Computed values

1. hexagonal Sr$_{3}$Pd$_{2}$P$_{3}$ in P$\bar{6}$2m, No. 189: r²SCAN, from the optical spectrum free-carrier plasma frequency ω$_{p}$ 3.29 eV
2. MoRu3 in P63/mmc: r²SCAN, from the optical spectrum free-carrier plasma frequency ω$_{p}$ 6.08 eV
3. tetragonal InSnBi in I4$_{1}$md, No. 109, wavelength: 555, thickness: 200: PBEsol, from the optical spectrum free-carrier plasma frequency ω$_{p}$ 2.17 eV
4. cubic ScZrRu$_{2}$ in Fm$\bar{3}$m, No. 225: r²SCAN, from the optical spectrum free-carrier plasma frequency ω$_{p}$ 5.91 eV
5. tetragonal MoAlSi in I4mm, No. 107: r²SCAN+rVV10, from the optical spectrum free-carrier plasma frequency ω$_{p}$ 3.47 eV
6. orthorhombic MgHf$_{2}$N$_{3}$ in Pnma, No. 62: r²SCAN, from the optical spectrum free-carrier plasma frequency ω$_{p}$ 5.03 eV
7. Sc2TiCo5B2 in P4/mbm: r²SCAN+rVV10, from the optical spectrum free-carrier plasma frequency ω$_{p}$ 2.50 eV
8. rhombohedral Ti$_{4}$CN$_{3}$ in R$\bar{3}$m, No. 166: r²SCAN, from the optical spectrum free-carrier plasma frequency ω$_{p}$ 6.32 eV
9. rhombohedral Ta$_{2}$Al$_{4}$C$_{5}$ in R$\bar{3}$m, No. 166: r²SCAN, from the optical spectrum free-carrier plasma frequency ω$_{p}$ 2.97 eV
10. TiCrC2 in R-3m: r²SCAN, from the optical spectrum free-carrier plasma frequency ω$_{p}$ 4.40 eV
11. A15 Nb$_{3}$Te: r²SCAN, from the optical spectrum free-carrier plasma frequency ω$_{p}$ 4.58 eV
12. tetragonal Mn$_{2}$Al in I4/mmm, No. 139: r²SCAN+rVV10, from the optical spectrum free-carrier plasma frequency ω$_{p}$ 4.07 eV
13. tau-Ni$_{20}$Al$_{3}$B$_{6}$: r²SCAN, from the optical spectrum free-carrier plasma frequency ω$_{p}$ 2.97 eV
14. hexagonal YNi$_{3}$Si$_{2}$ in P6/mmm, No. 191: r²SCAN, from the optical spectrum free-carrier plasma frequency ω$_{p}$ 4.92 eV
15. D019 Ti$_{3}$In, wavelength: 532, thickness: 10: PBEsol, from the optical spectrum free-carrier plasma frequency ω$_{p}$ 2.20 eV
16. Zr4Ga2S in Pbam: r²SCAN, from the optical spectrum free-carrier plasma frequency ω$_{p}$ 3.04 eV